Computed values

Compound & Symmetry & System & Theory & Remark & Result \\
\hline
Ba4In6O13 & Iba2, no. 45 & - & r2SCAN+SOC & The undoped crystal's own electrons and holes change the coefficient by 10 μV/K or more up to 10¹⁸ per cm³ at 900 K, and the second set's often at heavier doping and lower temperature too. Those values hang on the gap, and on giving electrons and holes the same relaxation time. r2SCAN usually makes a gap too narrow. HSE06 gives these bands a gap of 1.65 eV & σaa/τ at zero doping and T = 600 K 0.00092 ×10¹⁸ per Ω m s; σaa/τ at zero doping and T = 900 K 0.026 ×10¹⁸ per Ω m s; relaxation-time-normalized electrical conductivity of the undoped crystal parallel to the b axis at 600 K 0.00054 ×10¹⁸ per Ω m s; relaxation-time-normalized electrical conductivity of the undoped crystal parallel to the b axis at 900 K 0.015 ×10¹⁸ per Ω m s; intrinsic c-axis conductivity per unit relaxation time (σc/τ) at T = 600 K 0.0010 ×10¹⁸ per Ω m s; intrinsic c-axis conductivity per unit relaxation time (σc/τ) at T = 900 K 0.029 ×10¹⁸ per Ω m s \\
LaPdTl & P-62m, no. 189 & - & r²SCAN & - & transition temperature Tc calculated with μ* set to 0.10 2.6 K; transition temperature Tc calculated with μ* set to 0.16 1.2 K \\
LaCrWO6 & P-31c, no. 163 & - & r2SCAN+U and HSE06 & - & ωLO,max 743 cm^-1 \\
Na2Ga2GeS6 & Fdd2, no. 43 & - & r²SCAN & - & ion-clamped dielectric constant 4.27; vibrational part of the static dielectric constant 4.08; refractive index (RI) 2.07; n_max − n_min 0.123; sub-gap reflectivity R 0.121; αe 32.5 Å³ per formula unit \\
BaCl2·H2O & Pnma, no. 62 & p-type transport & HSE06+SOC & - & Seebeck coefficient S at room temperature and doping concentration 1e+18 cm⁻³ 584 uV/K; Seebeck coefficient S at room temperature and doping concentration 1e+19 cm⁻³ 387 uV/K; Seebeck coefficient S at room temperature and doping concentration 1e+20 cm⁻³ 204 uV/K; Seebeck coefficient S at room temperature and doping concentration 1e+21 cm⁻³ 81 uV/K \\
MnTa2F12 & P-1, no. 2 & - & r2SCAN+U+rVV10 and HSE06 & - & frequency ω of the strongest infrared-active mode 546 cm^-1; integrated molar absorption coefficient of the strongest IR band 949 km/mol; infrared intensity sum 4230 km/mol; ωLO,max 738 cm^-1 \\
Mn2CrO4 & C2/c & - & r2SCAN+U and HSE06 & - & total (electronic + ionic) dielectric constant 10.1 \\
CaCuP2O7 & P2_1/c, no. 14 & - & r²SCAN & - & rms displacement of P along the a axis at 298 K 0.071 Å; root-mean-square displacement of phosphorus atoms along b at 298 K 0.071 Å; rms vibrational amplitude of phosphorus in the c direction at 298 K 0.068 Å; rms displacement of O along the a axis at 298 K 0.093 Å; root-mean-square displacement of oxygen atoms along b at 298 K 0.092 Å; rms vibrational amplitude of oxygen in the c direction at 298 K 0.088 Å \\
Cu2SnO3 & Imm2, no. 44 & - & r²SCAN & has imaginary modes & largest imaginary phonon frequency -63 cm^-1 \\
MoN2 & P-6m2 & - & r²SCAN & - & ωLO,max 763 cm^-1 \\
Zn3InGaO6 & R3m, no. 160 & - & r²SCAN & - & rms vibrational amplitude of oxygen in the c direction at 298 K 0.077 Å; rms displacement of O perpendicular to c at 298 K 0.077 Å \\
NaDyS2 & R-3m, no. 166 & p-type transport & HSE06 & - & Seebeck coefficient S at T = 900 K and doping concentration 1e+18 cm⁻³ 768 uV/K; Seebeck coefficient S at T = 900 K and doping concentration 1e+19 cm⁻³ 570 uV/K; Seebeck coefficient S at T = 900 K and doping concentration 1e+20 cm⁻³ 373 uV/K; Seebeck coefficient S at T = 900 K and doping concentration 1e+21 cm⁻³ 186 uV/K \\